Computed values

Task: estimate the PBE result for trigonal Li₃LaSb₂ (P-3m1, no. 164).
Answer: magnetic moment per atom 0.00 Bohr magnetons per atom

Task: estimate the PBE result for monoclinic Rb₂OsO₄ (C2/m, no. 12).
Answer: magnetic moment per atom 0.00 Bohr magnetons per atom

Q: What does r2SCAN give for BaO2H2(O2) (C2/c)?
A: The magnetic moment per atom is 0.00 Bohr magnetons per atom.

Task: estimate the r²SCAN+rVV10 result for tetragonal FeGaN₂ (I-42d, no. 122).
Answer: magnetic moment per atom 0.00 Bohr magnetons per atom

Q: What does PBE give for Na2NiPdF6 (I4/m)?
A: The magnetic moment per atom is 0.00 Bohr magnetons per atom.

Task: estimate the r2SCAN result for hexagonal CaAgBi (P6₃/mmc, no. 194).
Answer: magnetic moment per atom 0.00 Bohr magnetons per atom

Q: What does r²SCAN+U give for K2MnPdCl6 (P21/m)?
A: The magnetic moment per atom is 0.00 Bohr magnetons per atom.

Task: estimate the r2SCAN result for tetragonal ZnThN₂ (P4/nmm, no. 129).
Answer: magnetic moment per atom 0.00 Bohr magnetons per atom

Q: What does r²SCAN+rVV10 give for monoclinic AgBi₂O₂I₃ (P2₁/m, no. 11)?
A: The magnetic moment per atom is 0.00 Bohr magnetons per atom.

Task: estimate the r2SCAN result for ThMn2CuGe (I4mm).
Answer: magnetic moment per atom 0.00 Bohr magnetons per atom

Q: What does r2SCAN give for Sr2CrTcO6 (P4/mmm)?
A: The magnetic moment per atom is 0.00 Bohr magnetons per atom.

Task: estimate the r2SCAN result for orthorhombic CsCdH₃ (Pnma, no. 62).
Answer: magnetic moment per atom 0.00 Bohr magnetons per atom

Task: estimate the r2SCAN result for tetragonal CoRh₈ (I4/mmm, no. 139).
Answer: magnetic moment per atom 0.00 Bohr magnetons per atom

Task: estimate the r2SCAN result for CsCuHfSe3 (Cmcm).
Answer: magnetic moment per atom 0.00 Bohr magnetons per atom

Q: What does r2SCAN give for monoclinic NaGe₂N₃ (Cc, no. 9)?
A: The magnetic moment per atom is 0.00 Bohr magnetons per atom.

Task: estimate the r²SCAN+rVV10 result for rhombohedral CsSnI₃ (R-3c, no. 167).
Answer: magnetic moment per atom 0.00 Bohr magnetons per atom

Q: What does r²SCAN+rVV10 give for orthorhombic FeI₂ (Ibam, no. 72)?
A: The magnetic moment per atom is 0.00 Bohr magnetons per atom.

Q: What does r2SCAN give for RaBiO3 (Imma)?
A: The magnetic moment per atom is 0.00 Bohr magnetons per atom.

Task: estimate the r²SCAN+D4 result for monoclinic Hg₂OI (C2/m, no. 12).
Answer: magnetic moment per atom 0.00 Bohr magnetons per atom

Q: What does r²SCAN+rVV10 give for tetragonal Rb₂SiBrF₅ (I4mm, no. 107)?
A: The magnetic moment per atom is 0.00 Bohr magnetons per atom.

Q: What does r2SCAN give for trigonal CsRu(PO₄)₂ (P-3c1, no. 165)?
A: The magnetic moment per atom is 0.00 Bohr magnetons per atom.

Q: What does r²SCAN+rVV10 give for tetragonal Ca₂SbCl (I4₁/amd, no. 141)?
A: The magnetic moment per atom is 0.00 Bohr magnetons per atom.

Q: What does r²SCAN+U+rVV10 give for tetragonal Cu₂MnI₄ (I-42m, no. 121)?
A: The magnetic moment per atom is 0.00 Bohr magnetons per atom.

Task: estimate the optB86b-vdW result for LaBiOS2 (P4/nmm).
Answer: magnetic moment per atom 0.00 Bohr magnetons per atom